DFT results

dried amorphous SiO2, with strained, exposed Si and 1.4 free OH per nm², (dimethylamino)trimethylsilane adsorbed, 1.45 nm² cell, gas at 10 Pa; transition-state theory on r²SCAN+rVV10 (remark: not checked against measurements; one patch of a glass that a learned potential made; the slab has a lower form); log10 of the equilibrium fractional coverage by the intact molecule, ignoring reactions (250 °C): -0.1
clean (0001) surface of ruthenium, dicarbonyl(cyclopentadienyl)cobalt adsorbed on a full inhibitor layer of bis(dimethylamino)dimethylsilane (bound by SiMe2(NMe2)2 → SiC6H17N2* + ½ H2; 1.9 per nm²), 1.57 nm² supercell, gas pressure 10 Pa; transition-state theory on r²SCAN+rVV10 (remark: not checked against measurements; it binds more strongly between the inhibitors; with estimated vibrations); log10 of the equilibrium fractional coverage by the intact molecule, ignoring reactions (250 °C): -8.9
clean (110) surface of tungsten, HfCl4 adsorbed on a full inhibitor layer of diethyl sulfide (bound by Et2S → C2H5S* + C2H5*; 2.7 per nm²), less one molecule per cell,, 1.48 nm² supercell, gas pressure 10 Pa; transition-state theory on r²SCAN+rVV10 (remark: not checked against measurements; with estimated vibrations); log10 of the equilibrium fractional coverage by the intact molecule, ignoring reactions (250 °C): 0.0
model native oxide of Mo: a-MoO3, 4.1 OH nm⁻², tricarbonyl(2,3-dimethylbutadiene)ruthenium adsorbed, 1.46 nm² supercell, gas pressure 10 Pa; transition-state theory on r²SCAN+rVV10 (remark: not checked against measurements; an electron probably moves on adsorption; one patch of a glass that a learned potential made); log10 of the equilibrium fractional coverage by the intact molecule, ignoring reactions (250 °C): -6.2
amorphous Si3N4 surface with 4.3 NH2 nm⁻² and 4.3 NH nm⁻², MoO2Cl2 adsorbed on a full inhibitor layer of phenol (bound by phenol → C6H5O* + H*; 1.7 per nm²), less one molecule per cell,, 1.16 nm² supercell, gas pressure 10 Pa; transition-state theory on HSE06-D3(BJ)//r²SCAN+rVV10 (remark: not checked against measurements; one patch of a glass that a learned potential made; the slab has a lower form; with estimated vibrations); log10 of the equilibrium fractional coverage by the intact molecule, ignoring reactions (400 °C): -2.1
a-HfO2 (6.7 OH/nm²), bis(ethylcyclopentadienyl)ruthenium adsorbed on a full inhibitor layer of acetic acid (bound by AcOH + OH* → C2H3O2* + H2O; 6.7 per nm²), 1.19 nm² supercell, gas pressure 10 Pa; transition-state theory on HSE06-D3(BJ)//r²SCAN+rVV10 (remark: not checked against measurements; one patch of a glass that a learned potential made; with estimated vibrations); log10 of the equilibrium fractional coverage by the intact molecule, ignoring reactions (250 °C): -7.8
clean (110) surface of molybdenum, MoO2Cl2 adsorbed on a full inhibitor layer of HCOOH (bound by HCOOH → CHO2* + ½ H2; 7.2 per nm²), less one molecule per cell,, 1.54 nm² supercell, gas pressure 10 Pa; transition-state theory on optB88-vdW//r²SCAN+rVV10 (remark: not checked against measurements; with estimated vibrations); log10 of the equilibrium fractional coverage by the intact molecule, ignoring reactions (400 °C): -0.6
clean (111) surface of copper, RuO4 adsorbed on a full inhibitor layer of butanoic acid (bound by nPrCOOH → C4H7O2* + ½ H2; 6.1 per nm²), less one molecule per cell,, 1.48 nm² supercell, gas pressure 10 Pa; transition-state theory on r²SCAN+rVV10 (remark: not checked against measurements; it binds more strongly between the inhibitors; the adsorbed precursor is ionized, so this holds only at about one per cell; with estimated vibrations); log10 of the equilibrium fractional coverage by the intact molecule, ignoring reactions (250 °C): -2.5